C interstitial near the SiO2/4H-SiC(1-100) interface, 6.2 Å into the 4H-SiC from interface 2, bonded to 1 C + 2 Si at charge +2, bonded to 4 Si at charge -2 / TASK (remark: one site in one model; the defect moves or rebonds away from this site; its depth differs with its charge; the same calculation in HSE06 missed its lab check) / transition level above valence band of 4H-SiC (-1/-2): 2.68 eV